Crystal	Space group	Theory	Average volume per atom [A^3/atom]
SiTe2	I-42d	r²SCAN	34.6
Ta5Rh	Cmmm, orthorhombic	HSE	17.2